{"compound": "CaY2Sn", "space_group": "P4/mmm, #123", "method": "DFT (PBEsol)", "magnetization M [μB/atom]": 0.0}
{"compound": "Ti7Pd9Sb9", "space_group": "C2", "method": "DFT (PBEsol)", "magnetization M [μB/atom]": 0.0}
{"compound": "CuPt2TiO7", "space_group": "P2/m, #10", "method": "r2SCAN+U", "magnetization M [μB/atom]": 0.0}
{"compound": "Zn2AlTaN4", "space_group": "I-42m, #121", "method": "HSE06 hybrid DFT", "magnetization M [μB/atom]": 0.0}
{"compound": "AgSi2SbAs2", "space_group": "Cmc21, #36", "method": "HSE06+D3", "magnetization M [μB/atom]": 0.0}
{"compound": "CdSiP2", "space_group": "Pna21, #33", "method": "r2SCAN meta-GGA", "magnetization M [μB/atom]": 0.0}
{"compound": "KAlSn5", "space_group": "P1, #1", "method": "r2SCAN+rVV10", "magnetization M [μB/atom]": 0.0}
{"compound": "TiWO4", "space_group": "Cmcm, #63", "method": "r2SCAN+rVV10", "magnetization M [μB/atom]": 0.0}
{"compound": "PtGaIrSiS2", "space_group": "P21, #4", "method": "HSE06 hybrid DFT", "magnetization M [μB/atom]": 0.0}
{"compound": "TbCo3B2", "space_group": "P6/mmm", "method": "r2SCAN+rVV10", "remark": "4f moments left out", "magnetization M [μB/atom]": 0.0, "expt.": "saturation moment per atom = 1.15 μB"}
{"compound": "CaTiO3", "space_group": "Pbcm, #57", "method": "r2SCAN meta-GGA", "magnetization M [μB/atom]": 0.0}
{"compound": "CuPdO2", "space_group": "Pmmm, #47", "method": "r2SCAN+U", "magnetization M [μB/atom]": 0.0}
{"compound": "MgGaSiAs3", "space_group": "C2221, #20", "method": "r2SCAN+rVV10", "magnetization M [μB/atom]": 0.0}
{"compound": "PtHgZn", "space_group": "I4mm, #107", "method": "r2SCAN+rVV10", "magnetization M [μB/atom]": 0.0}
{"compound": "K2Pd2Ge", "space_group": "Immm, #71", "method": "r2SCAN meta-GGA", "magnetization M [μB/atom]": 0.0}
{"compound": "Mg2VN2F", "space_group": "P63/mmc, #194", "method": "r2SCAN meta-GGA", "magnetization M [μB/atom]": 0.0}
{"compound": "Hf4Si3AsTe4", "space_group": "P21/m, #11", "method": "r2SCAN meta-GGA", "magnetization M [μB/atom]": 0.0}
{"compound": "Cs2AlTiO3N", "space_group": "R3", "method": "r2SCAN meta-GGA", "magnetization M [μB/atom]": 0.0}
{"compound": "LiZr3C2ON", "space_group": "P4/mmm, #123", "method": "r2SCAN meta-GGA", "magnetization M [μB/atom]": 0.0}
{"compound": "AlNb3O6", "space_group": "P6322, #182", "method": "r2SCANh", "magnetization M [μB/atom]": 0.0}
{"compound": "Cs2ZrO3", "space_group": "Cmcm", "method": "r2SCAN+rVV10", "magnetization M [μB/atom]": 0.0}
{"compound": "BaScSi", "space_group": "P4/nmm, #129", "method": "r2SCAN+rVV10", "magnetization M [μB/atom]": 0.3}
{"compound": "CaWO4", "space_group": "P2/c, #13", "method": "r2SCAN meta-GGA", "magnetization M [μB/atom]": 0.0}
{"compound": "Cu2Ta3NbO11", "space_group": "P21", "method": "r2SCAN+U", "magnetization M [μB/atom]": 0.0}
{"compound": "Zn4Ta2O9", "space_group": "P-3c1, #165", "method": "HSE06 hybrid DFT", "magnetization M [μB/atom]": 0.0}
{"compound": "CuNi6O12", "space_group": "C2/m, #12", "method": "r2SCAN meta-GGA", "remark": "the magnetic order is undecided", "magnetization M [μB/atom]": 0.1}
{"compound": "antiperovskite Ca3BiN", "space_group": "Pm-3m, #221", "method": "r2SCAN meta-GGA", "magnetization M [μB/atom]": 0.0}
{"compound": "RaAu", "space_group": "Cmcm, #63", "method": "r2SCAN meta-GGA", "magnetization M [μB/atom]": 0.0}
{"compound": "TcGa2Sn", "space_group": "P-421m, #113", "method": "r2SCAN+rVV10", "magnetization M [μB/atom]": 0.0}
{"compound": "Ga2GeAs2", "space_group": "R3m", "method": "r2SCAN meta-GGA", "magnetization M [μB/atom]": 0.0}
{"compound": "YZr3Rh3PtSb4", "space_group": "R3m, #160", "method": "r2SCAN meta-GGA", "magnetization M [μB/atom]": 0.0}
{"compound": "SrPt2Al", "space_group": "R-3m, #166", "method": "DFT (PBEsol)", "magnetization M [μB/atom]": 0.0}